Calculated properties

AlN(10-10) with coadsorbed OH and H, one on each first-layer Al and N atom, respectively, Zr atom (bonded to 4 Cl, and to 2 O of the surface) of intact adsorbed ZrCl4, coverage 1.08 per nm² by r2SCAN ΔSCF on r2SCAN+rVV10 geometries (remark: not checked against measurements; the surface is metastable, as it has a lower form; less sure for a transition metal in a compound) -> Zr 3d5/2 BE shift from Zr with 4 bonded Cl neighbors in ZrCl4 vapor -2.17 eV, initial-state Zr 3d5/2 chemical shift referenced to Zr bonded to 4 Cl atoms in the free ZrCl4 molecule -1.15 eV, Zr 3d5/2 final-state shift (screening part only) vs. Zr bonded to 4 Cl in ZrCl4(g) -1.02 eV
pristine monoclinic ZrO2(-111), surface Zr atom (bonded to 6 O and H; 1.1 Å below the adsorbate-free surface's top heavy atom) beside intact adsorbed SiH3(NiPr2), coverage 0.75 per nm² by HSE06 ΔSCF on r2SCAN+rVV10 geometries (remark: its lab check passed, but had no case like this; less sure for a transition metal in a compound) -> EB(Zr 3d5/2) − EB(substrate Zr 3d5/2) 0.03 eV
bare, unpassivated (001) surface of the C54 polymorph of TiSi2, Zr atom (bonded to 3 N and 5 C, and to Si of the surface) of intact adsorbed ZrCp(NMe2)3, coverage 0.64 per nm² by PBEsol ΔSCF on r2SCAN+rVV10 geometries (remark: not checked against measurements; the thin slab distorts; the surface is metastable, as it has a lower form; at best metastable, as a reacted form is lower; less sure for a transition metal in a compound) -> core-level Zr 3d5/2 binding-energy shift (relative to Zr bonded to 3 N and 5 C in gaseous ZrCp(NMe2)3, after adding the adsorbate-free surface's work function) -0.52 eV
pristine monoclinic HfO2(-111), Zr atom (bonded to 3 N and 5 C, and to 2 O of the surface) of intact adsorbed ZrCp(NMe2)3, coverage 0.76 per nm² by r2SCAN ΔSCF on r2SCAN+rVV10 geometries (remark: not checked against measurements; less sure for a transition metal in a compound) -> Zr 3d5/2 CLS relative to gas-phase ZrCp(NMe2)3 reference (Zr bonded to 3 N and 5 C) 0.76 eV, initial-state part of the Zr 3d5/2 shift (relative to Zr bonded to 3 N and 5 C in gaseous ZrCp(NMe2)3) 1.78 eV, final-state (screening) part of the Zr 3d5/2 shift (relative to Zr bonded to 3 N and 5 C in gaseous ZrCp(NMe2)3) -1.02 eV
silanol-terminated SiO2 (α-cristobalite, (101) face) with 4.9 single ≡Si–OH sites per nm², Zr atom (bonded to 4 O, and to O of the surface) of intact adsorbed Zr(OEt)4, coverage 0.61 per nm² by PBEsol ΔSCF on r2SCAN+rVV10 geometries (remark: not checked against measurements; less sure for a transition metal in a compound) -> core-level Zr 3d5/2 binding-energy shift (relative to Zr bonded to 4 O in gaseous Zr(OEt)4) 0.25 eV